| formula | symmetry | case | theory | result |
|---|---|---|---|---|
| SrZn3Ga | I4mm, tetragonal | - | r²SCAN | net magnetic moment 0.00 μB/atom |
| La3SbO7 | Cmcm, orthorhombic | - | r2SCAN+rVV10 | net magnetic moment 0.00 μB/atom |
| BaGa2As2 | P2_1/c, monoclinic | - | HSE | calculated least direct gap 1.86 eV |
| Pd2AuGa | I4/mmm, tetragonal | - | r2SCAN+rVV10 | net magnetic moment 0.00 μB/atom |
| InSbS4 | P2/m, monoclinic | - | G0W0 with spin-orbit coupling | calculated band gap 1.25 eV |
| MnIn15Sb8P8 | C2, monoclinic | - | r2SCAN+rVV10 | bulk modulus 56 GPa |
| InAlP2 | P-4m2 | interstitial Cl | r2SCAN, against HSE06's band edges | defect's donor level, below the conduction-band bottom 1.03 eV; defect's acceptor level, above the valence-band top 1.45 eV; defect's deepest level, from the nearer band edge 1.03 eV |
| YZr2Sn | Cmcm, orthorhombic | - | GGA-PBEsol | shear modulus 43 GPa; Young's modulus 109 GPa |
| TiMo2B2(100) slab | P4/mbm, tetragonal | sites: 2 | the study of adsorption in the RPA (on RPBE's orbitals and structures) | energy of CO on one atom less that at its best other site, in the RPA 0.23 eV |
| PtGe | P6_3/mmc, hexagonal | - | r2SCAN with the RPA's correction | mean energy of a set of vacancies with the RPA's correction 0.83 eV |
| As4S4(111) slab | C2/c, monoclinic | - | r2SCAN+rVV10 | surface energy 0.17 J/m2 |
| PbZrO3 | Pbam, orthorhombic | chromium-for-zirconium substitution (Cr_Zr) | the study of a defect (r2SCAN, against HSE06's band edges) | defect's formation energy in mid-gap, under the growth that favours it 0.21 eV |